formula, space group, case, theory, remark, result
"the aqueous conversion of [Cd(C6H4O2)(H2O)3] (distorted square pyramidal, singlet, ligand bound by 2 phenolic O) to [Cd(C6H5O2)(OH)(H2O)3] (trigonal bipyramidal, singlet, ligand bound by 1 phenolic O, protonated at phenolic O)", -, "balanced by liquid water; ligand, in any protonation state: catecholate", LC-ωPBE-D3(BJ)/SMD//B3LYP-D4 with no outer waters, not checked against measurements, standard Gibbs free energy change at 25 °C 22.5 kJ/mol
a free-standing (001) film of 2 cation layers cut from polar orthorhombic (Pca21) ZrO2, -, "polar axis c, with 2 × (O replaced by 2 F) on each face per 27 Å² cell, faces named by its polarization as cut", r2SCAN on r2SCAN+rVV10 geometries, not checked against measurements, "bulk energy difference ΔE, parent phase minus monoclinic (P21/c) phase 50.0 meV per cation"
beta-Ga2O3, -, "Ge(Ga)–C(O) pair, charge -1, at a 4-fold site of O and a 4-fold site of Ga, Cs symmetry", r²SCAN, -, C-Ge bond distance at the defect site 1.814 Å; net integrated spin magnetization 0 Bohr magnetons
gas-phase ion-pair formation e⁻ + AlMe3(NCMe) → AlMe2(NCMe)⁺ + CH3⁻ + e⁻, -, NCMe: acetonitrile, r2SCAN-D4//ωB97X-D3(BJ), not checked against measurements, thermodynamic energy threshold E_thr at 0 K 8.13 eV
bare W(110), -, "full inhibitor layer of 1,3-diisopropylimidazol-2-ylidene (bound by IiPr → C9H15N2* + ½ H2), 1.48 nm² cell, 1.3 molecules per nm²", RPBE//r2SCAN+rVV10, r2SCAN+rVV10 missed its lab check on layers' densities and losses, average ΔE of reaction per molecule -0.71 eV; ΔE for re-adding the most weakly bound molecule to the layer -0.52 eV
adsorbate-free Mo(110), -, "C atom (bonded to H and 2 C, and to 2 Mo of the surface) of intact adsorbed hexafluoroacetylacetone (enol), surface concentration Γ = 0.89 nm⁻²", RPBE ΔSCF on r2SCAN+rVV10 geometries, "its lab check passed, but had no case like this", "C 1s binding energy (referenced to the Fermi level, calibrated to one measured line) 284.51 eV"
gas-phase reaction CHF3 → CHF2 + F, -, -, a collision-limit estimate on r2SCAN-D4//PBE0-D3(BJ), not checked against measurements, common logarithm of an upper bound on the high-pressure-limit rate constant in s⁻¹ at 200 °C -38.5; common logarithm of an upper bound on the high-pressure-limit rate constant in s⁻¹ at 300 °C -28.6; common logarithm of an upper bound on the high-pressure-limit rate constant in s⁻¹ at 400 °C -21.7
gas-phase reaction MoOF4 → MoF4 + O, -, -, RPBE//PBE0-D3(BJ), not checked against measurements, "heat of reaction, ΔH, at 298 K 613.1 kJ/mol"
the reaction Al(CH3)3* + TiI4* → Al(CH3)3I* + TiI3* on Al-terminated Al3Ti(110), -, -, RPBE//rev-vdW-DF2, this method puts whole depositions too far uphill, ΔrE for separately adsorbed species -0.08 eV
adsorbate-free Cu(111), -, "C atom (bonded to 3 H and P; one of 3 alike) of intact adsorbed PMe3, surface concentration Γ = 1.14 nm⁻²", PBEsol ΔSCF on r2SCAN+rVV10 geometries, "its lab check passed, but had no case like this; the hole is probably overscreened in this small cell", "C 1s binding energy (referenced to the Fermi level, calibrated to one measured line) 284.85 eV"
α-cristobalite SiO2(101) surface with 4.9 single silanol groups per nm², -, "Si atom (in a molecule with no bond to the surface; bonded to 3 O and C) of intact adsorbed (3-aminopropyl)triethoxysilane, surface concentration Γ = 0.61 nm⁻²", r2SCAN ΔSCF on r2SCAN+rVV10 geometries, not checked against measurements, core-level Si 2p3/2 binding-energy shift (relative to Si bonded to 3 O and C in gaseous APTES) 0.38 eV; initial-state part of the Si 2p3/2 shift (relative to Si bonded to 3 O and C in gaseous APTES) 0.92 eV; final-state (screening) part of the Si 2p3/2 shift (relative to Si bonded to 3 O and C in gaseous APTES) -0.54 eV
gaseous S(NH2)2, -, -, PBE0-D3(BJ), -, S-N bond length (central atom to ligand) 1.672 Å; IAO net atomic charge on the central sulfur atom 0.43 e; net Bader charge on the S center 0.94 e
cubic diamond (C), -, "Vac(C)–Ge(C) pair, net magnetization 2 μB (q = 0), 1 μB (q = -1)", HISS, such values missed their lab check, "reorganisation energy λ for q = 0, starting at the q = -1 equilibrium geometry 0.09 eV; Huang–Rhys factor on the q = 0 potential energy surface, starting from the q = -1 structure 3.1; effective vibrational energy ħΩ of the charge 0 state along the 0/-1 configuration coordinate 30 meV; reorganisation energy λ for q = -1, starting at the q = 0 equilibrium geometry 0.20 eV; Huang–Rhys factor on the q = -1 potential energy surface, starting from the q = 0 structure 4.9; effective vibrational energy ħΩ of the charge -1 state along the 0/-1 configuration coordinate 41 meV"
TiAl, P4/mmm, "free-standing 0.63 nm diameter [001] nanowire, indices of the four-atom cell, 8 atoms per repeat, as Al4Ti4", r²SCAN, "magnetic here, unlike the bulk, perhaps spuriously", average bond length change upon relaxation from the ideal cut -3.9 %; greatest width of the nanowire between atomic centres 5.3 Å
one molybdenum atom incorporated on the nickel sublattice of NiAl at 0.2 Å below the Al/Ni-terminated (110) face, -, -, r2SCAN+rVV10 on rescaled rev-vdW-DF2 geometries, the same calculation in rev-vdW-DF2 missed its lab check on pure metals, E_f(Mo_Ni) vs. solid Mo and FM bulk Ni 1.87 eV; energy of the impurity at this site relative to the same kind of site 4.2 Å deep (negative means more stable here) 0.03 eV
the gas-phase ion-pair formation e⁻ + Ti(NH2)3(NMe2) → Ti(NH2)3⁺ + NMe2⁻ + e⁻, -, -, r2SCAN-D4//ωB97X-D3(BJ), not checked against measurements, thermodynamic energy threshold E_thr at 0 K 8.97 eV
InGaZnO4 in a low-density amorphous state at 5.53 g/cm³, -, "O atom (neighbours In at 2.10 Å (which has 5 O), In at 2.17 Å (5 O), In at 2.26 Å (6 O), In at 2.35 Å (6 O); 2.31 Å from the defect) at an O vacancy (charge +2; the missing O was bonded to 2 In and 2 Ga; nearest metals In at 2.3 Å, Ga at 2.5 Å, In at 2.6 Å, Ga at 3.0 Å and Ga at 3.3 Å)", r2SCAN ΔSCF, "not checked against measurements; a learned potential made the glass; without the cell's charged background, about 0.2 eV higher per unit of positive charge", O 1s core-level shift (CLS) from the mean O binding energy in the pristine film 0.29 eV
transition state for the gas-phase ligand-exchange reaction GeCl4 + SiH2Cl2 → GeHCl3 + SiHCl3, -, singlet PES, ωB97X-D3(BJ), -, bond-forming Si···Cl distance 2.28 Å; Mayer's bond order for the nascent silicon-chlorine bond 0.71
Be2Nb, Fd-3m, cell and coordinates from the r²SCAN meta-GGA, LAK, -, average carrier speed at the Fermi level 3.87 ×10⁵ m/s
"Ti(OH)3-NHTi(OH)3 + HF/H3O⁺ reaction (aq, Ti–N cleavage, cluster model of oxidized Ti nitride surface)", -, "with 3 extra waters treated explicitly, 1 mol L⁻¹ preassembled etchant, metal first coordinates the incoming group", r2SCAN-D4/SMD//B3LYP-D4, "this method missed its lab check; the metal has fewer neighbors than in many solids, so may react far more easily than its film; the metal may hold too few waters; ωB97M-V's barriers on metals are below measured ones; forms with a further bridge, which can be much lower, were left out", ΔG‡ at 25 °C (maximum rise in G from the reactants or any prior minimum) 15.0 kJ/mol; log10 of the per-bond transition state theory rate in s⁻¹ at 25 °C with 1 M preformed etchant complex 10.2
anatase TiO2 with 2 W for Ti and 1 Ti vacancy in 8 formula units, -, "lowest arrangement found, stress-free, space group P2, the ideal anatase cell's axes a ≤ b, single domain at 0 K and fixed strain", r2SCAN+rVV10 with PBEsol's Born charges and ε∞, "this method missed its lab check; the cell is polar, so this may be a frozen ferroelectric's response", minimum principal static relative permittivity 17.6; median eigenvalue of the static permittivity tensor εs 43.1; static dielectric constant κ along the highest-permittivity principal axis 60.2
PH3 adsorbed on bare β-Mo2N(001), -, "coverage 0.69 per nm², intact", r2SCAN+rVV10, "the surface is metastable, as it has a lower form; at best metastable, as a reacted form is lower in r2SCAN+rVV10", "q_ads (Bader, net) -0.01 e; work function change upon adsorption -0.29 eV"
"TiCl4 on Si0.5Ge0.5(100) with mixed Si–Ge dimers, OH on the Si end and H on the Ge end, on alternate sides of the row", -, associative (non-dissociative) adsorption at 0.82 nm⁻², rev-vdW-DF2//r2SCAN+rVV10, not checked against measurements; one random arrangement of the alloy, binding energy to the surface (negative if bound) -0.76 eV
gas-phase ion-pair formation e⁻ + ZrCp2Me → ZrCpMe⁺ + Cp⁻ + e⁻, -, -, ωB97M-V//ωB97X-D3(BJ), not checked against measurements, thermodynamic energy threshold E_thr at 0 K 8.71 eV
amorphous MoO3 with 4.1 OH per nm² (a model of molybdenum's native oxide), -, "reaction O-H* + Hf(NMe2)4 → O-Hf(NMe2)3* + HNMe2 (Hf(NMe2)4 = tetrakis(dimethylamido)hafnium), 1.46 nm² cell, gas at 10 Pa", transition-state theory on rev-vdW-DF2//r2SCAN+rVV10, not checked against measurements; a structure isn't fully relaxed; an upper limit; its electronic state is in doubt; one patch of a glass that a learned potential made; the path was followed in a higher electronic state, Arrhenius-form activation energy for release of the gaseous product from the surface at 250 °C 1.09 eV; log10 k in s⁻¹ for the product desorption step at 250 °C 8.2
gaseous Si(SiH3)Cl3, -, name: trichloro(silyl)silane, binary-encounter-Bethe (BEB) theory on Hartree-Fock orbitals with an ωB97M-V threshold, not checked against measurements, peak electron-impact total ionization cross section (TICS) 15.6 Å²; electron kinetic energy at the ionisation cross-section peak (E_peak) 68 eV
adsorbate-free Co(0001), -, "surface Co atom (bonded to H and 9 Co, and to Ge of the adsorbate; 0.1 Å above the adsorbate-free surface's top heavy atom; one of 3 alike) beside reacted GeH4 (split into GeH (on Co) and 3 × H (on Co)), surface concentration Γ = 1.19 nm⁻²", r2SCAN on r2SCAN+rVV10 geometries, other products may be lower, "ground-state q_Bader(Co) -0.01 e; Bader charge of Co with the core hole (hole charge included) -0.10 e; ground-state local spin moment of Co 1.53 Bohr magnetons; on-site spin magnetic moment μs of Co (XPS final state, with core hole) 0.19 Bohr magnetons"
free-standing brookite TiO2(010) slab with 4 cation layers, -, "indices in the a, b, c = 9.2, 5.4, 5.1 Å setting, adsorbate-free", HSE06 on r2SCAN+rVV10 geometries, this method missed its lab check; the k-mesh can miss a band edge, ionization energy from the bulk VBM averaged over both surfaces 8.07 eV
interstitial F in amorphous In-Zn oxide (In:Zn = 2:1), -, "at a site where it rests at charge -1 as a fluoride ion, with F bonded to In at 2.13 Å, In at 2.23 Å, In at 2.44 Å, Fermi level at the conduction band minimum, against ½F2", HSE06 (relaxed in HSE06), a learned potential made the glass; not checked against measurements; one site in one model, formation energy at charge -1 -2.94 eV
baddeleyite-type HfO2, -, "N(i)–Ti(Hf) pair, ground-state configuration in each charge state", HSE06, not checked against measurements, trap level Et − Ev (2+/+) 1.92 eV; pressure coefficient of ε(+2/+1) − EV -15 meV/GPa; pressure derivative of the (+2/+1) level depth below the conduction-band minimum 15 meV/GPa
bixbyite In2O3, -, "Ag(In), q = 0, 6-fold coordinated In site, host In–O bond lengths 2.13–2.23 Å", r²SCAN, -, average partial charge from Bader analysis of 2 oxygen atoms 2.0 Å away from the defect center -1.10 e; average partial charge from Bader analysis of 2 oxygen atoms 2.1 Å away from the defect center -1.14 e; average partial charge from Bader analysis of 2 oxygen atoms 2.5 Å away from the defect center -1.26 e; average partial charge from Bader analysis of 2 indium atoms 3.3 Å away from the defect center 1.93 e; average partial charge from Bader analysis of 2 indium atoms 3.4 Å away from the defect center 1.93 e; average partial charge from Bader analysis of 2 indium atoms 3.5 Å away from the defect center 1.94 e
reaction Ru(acac)3* + H* → Ru(acac)2* + Hacac* on Ru/Si-terminated CsCl-type RuSi(110), -, "Hacac: acetylacetone (enol), acac: acetylacetonate", RPBE//rev-vdW-DF2, "the path may rise further; only an estimate, as no saddle converged", transition-state energy relative to the separately adsorbed reactants 0.53 eV